Calculated properties

## InAl2GaAs2Sb2 [Pm], +1.5% biaxial strain in the (010) plane, other dimensions held
MS0 results
energy relative to the unstrained cell: 5.341 meV/atom
mean in-plane stress, positive in tension: 1.972 GPa

## CaGaPO [P3m1]
ωB97X results
theoretical smallest direct gap: 7.665 eV

## intermetallic YCu3Ga2 [Cmmm]
LDA results
theoretical band gap: 0.00 eV

## Y2LaInO [P4/mmm]
SevenNet-l3i5 (machine-learned potential) results
elastic constant C44: 24.22 GPa
Poisson's ratio (Hill average): 0.348
longitudinal speed of sound in a polycrystal: 4.402 km/s
transverse speed of sound in a polycrystal: 2.127 km/s
elastic Debye temperature: 248.6 K

## InAl2BN4 [P-42m], +2% biaxial strain in the (001) plane
r²SCAN results
volume: 10.4 Å³/atom

## InB3N2As2 [Amm2]
MACE-MPA-0 (machine-learned potential) results
remark: without LO-TO splitting
highest zone-center phonon: 976 cm-1

## cadmium mercury zinc selenide (CdHg2Zn2Se5) [I-4m2]
PET-OMAD-S (machine-learned potential) results
bulk modulus: 55 GPa

## intermetallic CaCuIn2 [Cmcm], at 2 GPa
PBEsol results
lowest optical phonon at the zone centre (negative if imaginary): 72.23 cm⁻¹

## aluminum indium sulfide (Al3InS6) [Cm], +2% biaxial strain in the (001) plane
r²SCAN results
longest distance from Al to its first shell of neighbours: 2.339 Å
strain normal to the (001) plane: -0.862 %

## intermetallic MgYPdAg [R3m], on the lattice of MgLaPdAg
HSE06 results
theoretical band gap: 0.00 eV

## intermetallic PdAu2Zn2 [R-3m], -1.5% biaxial strain in the (0001) plane
r2SCAN+D3(BJ) results
density of states within about 0.2 eV of the Fermi level: 0.202 states/eV per atom
energy relative to the unstrained cell: 5.904 meV/atom
mean in-plane stress, positive in tension: -4.073 GPa

## intermetallic CdZnGaAl2 [I4mm]
r²SCAN results
theoretical band gap: 0.00 eV

## tantalum zirconium carbide (TaZrC) [P3m1]
PET-OMAD-S (machine-learned potential) results
lowest optical phonon at the zone centre (negative if imaginary): 151.5 cm⁻¹

## Cu2GeTe3 [Imm2], -2.25% uniaxial strain along [001], other dimensions held
optB86b-vdW results
density of states within about 0.2 eV of the Fermi level: 0.174 states/eV per atom

## niobium selenide (NbSe) [P-6m2]
MS2 results
formation energy: -0.62 eV/atom

## Cs4Mg2Cd2As3P [Fmm2]
r²SCAN results
remark: without LO-TO splitting
highest zone-center phonon: 269 cm-1

## RbAsSe3 [Immm]
HLE16 results
theoretical band gap: 0.80 eV

## intermetallic ZnAu3 [Pm-3m]
HSEsol results
density of states within about 0.2 eV of the Fermi level: 0.250 states/eV per atom
mean Fermi velocity: 12.79 10⁵ m/s
shear modulus (Hill average): 26.98 GPa
Young's modulus (Hill average): 76.61 GPa
elastic constant C11: 177.8 GPa
elastic constant C12: 149.1 GPa

## intermetallic CaNb2Pt2 [I4/mmm]
PET-OMat-S (machine-learned potential) results
bulk modulus: 100 GPa

## Mg6HgS6Se [R3m]
r2SCAN+rVV10 results
hole mass (harmonic mean over directions): 0.519 m_e

## CsAcSeTe [R3m]
r²SCAN results
static dielectric constant: 11.0

## intermetallic PdCu2In [P4/mmm]
r²SCAN results
elastic constant C13: 124.4 GPa
elastic constant C33: 158.0 GPa
elastic constant C44: 68.05 GPa
Poisson's ratio (Hill average): 0.357
longitudinal speed of sound in a polycrystal: 4.491 km/s
transverse speed of sound in a polycrystal: 2.119 km/s

## Al2B2NAs3 [Cm]
HSE06 results
volume: 16.2 Å³/atom

## InAl4BP6 [P3m1]
r²SCAN results
hole mass (harmonic mean over directions): 0.338 m_e

## intermetallic NbZrAg [I4mm], on the lattice of HfZrAg
WC results
density of states within about 0.2 eV of the Fermi level: 1.486 states/eV per atom
mean Fermi velocity: 2.415 10⁵ m/s

## ruarsite (RuAsS) [P21/c]
PBEsol results
remark: without LO-TO splitting
highest zone-center phonon: 460 cm-1

## platinum palladium selenide (PtPdSe4) [P2_1/c], +3% biaxial strain in the (001) plane
rVV10 results
volume: 23.0 Å³/atom

## ZnSbS [Pmn2_1]
PBEsol results
volume: 23.0 Å³/atom

## In2Ga3P3Se3 [Pmm2]
HSE06 results
theoretical smallest direct gap: 1.319 eV
hole mass (harmonic mean over directions): 0.556 m_e

## scandium platinum gallium silicide (Sc3PtGa3Si2) [P-62m]
PBEsol results
resistivity at 300 K: 52.0 μΩ cm

## CsRbC2N2 [Pmm2]
PBEsol results
volume: 28.2 Å³/atom

## L10 AuCu [P4/mmm], -2% uniaxial strain along [100]
rMS-RPBEl results
density of states within about 0.2 eV of the Fermi level: 0.262 states/eV per atom
mean Fermi velocity: 10.05 10⁵ m/s
uniaxial stress, positive in tension: -2.976 GPa